Simulation summary

According to DD-PBE0, an O vacancy in amorphous In-Ga-Zn oxide (In:Ga:Zn = 1:1:4) (156-atom sample no. 4, Fermi level at the conduction band minimum, against ½O2) (remark: a learned potential made the glass; not checked against measurements) has a defect formation energy at the lowest-energy site, q = +2 of 3.28 eV.